Computed values

Within HISS, a Ge dangling bond (backed by two Si and one Ge) with added OH near the interface of SiO2 on relaxed Si0.25Ge0.75(001) (Si0.25Ge0.75 side of interface 1, d = 0.9 Å) (remark: one site in one model; shallow levels aren't counted; a lower structure may be missing) is found to have a thermodynamically stable charge state for all Fermi levels in the Si0.25Ge0.75 gap of 0.00 e.